DFT results

When neutral V(S) in tungstenite (WS₂) (P6₃/mmc) is calculated with r²SCAN+rVV10, the net magnetic moment of the vacancy supercell relative to the pristine supercell is 0.00 Bohr magnetons.

When a neutral Tl vacancy in KTlBr4 (I4mm) is calculated with r²SCAN+rVV10, the net magnetic moment of the vacancy supercell relative to the pristine supercell is 0.00 Bohr magnetons.

When neutral V(Ga) in HfTa₇Pt₈Ga₈ (F4̄3m) is calculated with r2SCAN meta-GGA, the net magnetic moment of the vacancy supercell relative to the pristine supercell is 0.00 Bohr magnetons.

When neutral V(C) in ScNbC₂ (R3̄m) is calculated with r2SCAN meta-GGA, the net magnetic moment of the vacancy supercell relative to the pristine supercell is 0.00 Bohr magnetons.

We ran r2SCAN meta-GGA on neutral V(Cd) in ordered Mg₀.₅Cd₀.₅Te (Cmmm) and found that its net magnetic moment of the vacancy supercell relative to the pristine supercell is 0.00 Bohr magnetons.

When neutral V(N) in Eu₄Hf₁₃N₂₁ (C2/m) is calculated with DFT (PBEsol), the net magnetic moment of the vacancy supercell relative to the pristine supercell is 2.68 Bohr magnetons.

We ran r²SCAN+rVV10 on neutral V(Mg) in ordered MgSe₀.₇₅S₀.₂₅ (I4̄2m) and found that its net magnetic moment of the vacancy supercell relative to the pristine supercell is 0.00 Bohr magnetons.

When neutral V(Ni) in NiO (Fm3̄m) is calculated with r²SCAN+U, the net magnetic moment of the vacancy supercell relative to the pristine supercell is 0.00 Bohr magnetons.

We ran r2SCAN meta-GGA on neutral V(O) in Ag₆Ga₇O₁₄ (R3̄) and found that its net magnetic moment of the vacancy supercell relative to the pristine supercell is 0.00 Bohr magnetons.

When neutral V(Ga) in FeGaAlSe₄ (P222) is calculated with r2SCAN meta-GGA, the net magnetic moment of the vacancy supercell relative to the pristine supercell is 1 Bohr magnetons.

When neutral V(Mg) in Mg₃FePt₁₂ (P4/mmm) is calculated with r2SCAN meta-GGA, the net magnetic moment of the vacancy supercell relative to the pristine supercell is 0.62 Bohr magnetons.

When a neutral Te vacancy in Be9Zn3As4Te6 (C222) is calculated with HSE06 hybrid DFT, the net magnetic moment of the vacancy supercell relative to the pristine supercell is 0.00 Bohr magnetons.